crystal; space group; case; method; remark; electron work function [eV]
tetragonal AuAg2Sn; #119; (1 0 0) surface, 8.6 Å slab; PBEsol; -; 4.51
Zr3Sn; -; film, in (001) orientation,, roughly 10 Å in thickness, outermost Sn sites occupied by Ge; MGGAC; -; 4.00
monoclinic Pt2Pd2Sn; #12; (0 0 1) surface, 13.3 Å slab; r2SCAN; -; 5.09
Ca3Ir2B; C2/c; (100) surface, 4.5 Å film; HSE06; -; 3.18
LuHCl; -; substitutional F on the H site (FH) in a sheet, on 1 of 8 sublattice sites; SG4; doubtful; 3.25
Bi5SbS3Te6; -; neutral Bi on the S site (BiS) (site 2 of 3) in a sheet, 30 atoms per supercell; LDA; doubtful; 5.36
tetragonal Sc2HfGe2; #127; (1 0 0) surface, 7.1 Å slab; HSE06; -; 3.68
orthorhombic SrCuCo2F8; #65; (0 1 0) surface, 10.8 Å slab; r2SCAN; -; 5.67
V3WCr; C2/m; (001) surface, 11.7 Å film; r2SCAN; -; 3.77
orthorhombic AuAg4In; #65; (1 0 0) surface, 8.2 Å slab; LDA; -; 4.52
Hf3S2SeTe3; R3; sheet, 2 layers; rev-vdW-DF2; -; 4.88
orthorhombic Pd6AgZn2; #69; (0 1 0) surface, 10.9 Å slab; HSE06; -; 4.85